Simulation summary

With HSE, we obtain for Ba<sub>2</sub>TiO<sub>3</sub>F<sub>2</sub> (space group No. 129) a computed band gap of 3.87 eV.
With r²SCAN, we obtain for Nb3Mn (space group P4/nmm) (remark: not the ground state) a volume of 17.2 Å³ per atom.
With GGA-PBEsol, we obtain for Fe<sub>7</sub>Ni (space group No. 47) (+2% biaxial (100) strain at constant perpendicular cell length) a mean distance to the nearest neighbour of 2.451 Å, a shortest distance from Ni to its first shell of neighbours of 2.456 Å and a longest distance from Ni to its first shell of neighbours of 2.469 Å.
With GGA-PBEsol, we obtain for SnPbSi<sub>4</sub>CGe<sub>5</sub> (space group No. 146) a reflectance at 589 nm of 47.97 %, a refractive index at 589 nm of 4.780, an extinction coefficient at 589 nm of 1.827, a refractive index at 193 nm of 0.867 and an extinction coefficient at 193 nm of 2.510.
With HSE, we obtain for Ni<sub>2</sub>V<sub>2</sub>O<sub>7</sub> (space group No. 15) (lattice parameters set to Zn<sub>2</sub>V<sub>2</sub>O<sub>7</sub> values) a magnetic moment of 0.36 μB per atom.
Calculations on Cd<sub>8</sub>Pb (space group No. 139) with r²SCAN (remark: doubtful: the k-mesh, or the interpolation on it, may be too coarse) yield a lattice constant a of 9.544 Å and a lattice constant c of 4.539 Å.
Calculations on KTlZn<sub>2</sub>Bi<sub>2</sub> (space group No. 164) with r²SCAN-L yield a volume of 32.6 Å³ per atom.
With WC, we obtain for Fe<sub>3</sub>Cu (space group No. 221) a magnetic moment of 1.46 μB per atom.
Calculations on WC-type TaN ([1-100], [11-20] shear strain component = +2.25%) with rev-vdW-DF2 yield a density of states within about 0.2 eV of the Fermi level of 0.026 states/eV per atom, an energy relative to the unstrained cell of 3.891 meV/atom and a shear stress of 5.223 GPa.
Calculations on MgNiGe<sub>2</sub> (space group No. 63) with GGA-PBEsol (remark: without LO-TO splitting) yield a highest zone-center phonon of 302 cm⁻¹.
With GGA-PBEsol, we obtain for Sr2HfBiO6 (space group P2_1/c) a lattice constant a of 5.839 Å, a lattice constant b of 5.965 Å, a lattice constant c of 10.15 Å, a density of 7.558 g/cm³, a mean distance to the nearest neighbour of 2.178 Å and a β of the conventional cell of 125.0 °.
Calculations on Zr<sub>4</sub>Ru<sub>2</sub>NiGa (space group No. 166) with GGA-PBEsol yield a formation energy of -0.46 eV per atom.
Calculations on SrAuSi2 (space group Cmcm) with GGA-PBEsol yield a volume of 20.6 Å³ per atom.
Calculations on LiScNbCoCu2Al3 (space group Pm) with BEEF-vdW yield a computed band gap of 0.00 eV.
With r²SCAN, we obtain for Cd<sub>2</sub>SiGeO<sub>6</sub> (space group No. 148) (R-3-ordered, unlike-pair fraction 0%) a formation energy of -1.93 eV per atom.
Calculations on NbRu<sub>2</sub>Cu (space group No. 123) with PET-OMat-S (machine-learned potential) yield a volume of 14.3 Å³ per atom.